Computed values

Calculations on a surface W atom (bonded to H and 10 W; level with the adsorbate-free surface's top heavy atom; one of 2 alike) beside reacted PhSH (split into C6H5S (on W) and H (on W)) on bare W(110) (coverage 0.88 per nm²) with PBEsol ΔSCF on r²SCAN+rVV10 geometries (remark: its lab check passed, but had no case like this; other products may be lower) yield a BE(W 4f7/2) relative to the Fermi edge with single-line experimental calibration of 31.17 eV and a binding energy offset of the tungsten 4f7/2 photoemission peak from the substrate's own peak of -0.22 eV.
With r²SCAN, we obtain for an O atom (of a hydroxyl; neighbours Zn at 2.15 Å (which has 5 O), In at 2.21 Å (6 O), In at 2.31 Å (5 O); H at 0.967 Å; 0.97 Å from the defect) at interstitial H (charge -1; as a hydroxyl; nearest metals Zn at 2.6 Å, In at 2.7 Å, In at 2.7 Å, Ga at 3.0 Å and Ga at 3.3 Å) in low-density amorphous InGaZnO4 (5.24 g/cm³) (remark: not checked against measurements; a learned potential made the glass; metals trap two of the electrons, and in HSE06 such forms are almost never as stable as charge +1; includes a lasting rearrangement of the glass; without the cell's charged background, about 0.2 eV higher per unit of positive charge; with the core hole its sign may differ) an initial-state O 1s binding energy relative to the average for oxygen in the defect-free film of 0.78 eV and an initial-state ΔBE(O 1s) vs. the same atom without the defect of 1.52 eV.
With rev-vdW-DF2, we obtain for the reaction Ru(Me-amd)2(CO)* → Ru(Me-amd)2* + CO* on Ru/Si-terminated CsCl-type RuSi(110) (Me-amd: N,N'-dimethylacetamidinate) (remark: this method missed its lab check) an activation energy (Ea) relative to the adsorbed reactant state of 1.20 eV.
With HSE, we obtain for F on O's site next to a vacancy of Si in alpha-quartz SiO2 in P3221 (in its lowest form at each charge) (remark: not checked against measurements) a shift of the defect formation energy on -1.5% hydrostatic volume change, q = +1, Fermi level pinned at the valence band maximum of -30 meV, a shift of the defect formation energy on +1.5% hydrostatic volume change, q = +1, Fermi level pinned at the valence band maximum of 38 meV, a ΔE_form (-2% biaxial strain, (001) plane, q = +1, EF at VBM) of -132 meV, a formation energy at -1% strain under [100] uniaxial stress relative to the unstrained crystal, charge state +1, energetically most favourable orientation, Fermi level at the valence band maximum of -117 meV and a formation energy at +1% strain under [100] uniaxial stress relative to the unstrained crystal, charge state +1, energetically most favourable orientation, Fermi level at the valence band maximum of -22 meV.
With PBE0-D3(BJ), we obtain for gaseous AlCl2(OSiMe3) an electric dipole moment of 1.88 D, a highest occupied molecular orbital (HOMO) energy of -8.33 eV, a calculated H-L gap of 7.21 eV, a ZPVE of 312.6 kJ mol⁻¹, a standard molar entropy at 298 K of 480 J/(mol K) and a harmonic IR peak position of the most intense band of 1096 cm^-1.
With r²SCAN, we obtain for Pca2₁ ZrO2 with Y on 6.25% and Ta on 6.25% of the cation sites ((001) film at +2% biaxial strain, one quasi-random Zr28Y2Ta2O64 cell) (remark: not checked against measurements) an a-axis lattice parameter of 5.396 Å, a b-axis lattice parameter of 5.181 Å and a c-axis lattice parameter of 5.053 Å.
With PBEsol + Landauer transport, we obtain for the asymmetric 44.4° grain boundary (1 -11 5)/(-1 -1 1) (Σ21) in L12 Al3Sc (remark: the same calculation in r2SCAN missed its lab check on pure metals' clean boundaries) a specific resistance of 1.91 fΩ m², a mean electron reflectivity seen from the (1 -11 5) grain of 53.0 %, a mean electron reflectivity seen from the (-1 -1 1) grain of 50.4 % and a conductance per area from the Landauer formula of 0.2704 ×10¹⁵ S/m².
With HSE, we obtain for the P21/c monoclinic phase of HfO2 with Eu dopants at 6.25% of cation sites and charge-neutralizing O vacancies at 1.56% of sites (stress-free, one quasi-random Hf30Eu2O63 cell) (remark: not checked against measurements) a tr(ε∞)/3 of 4.21.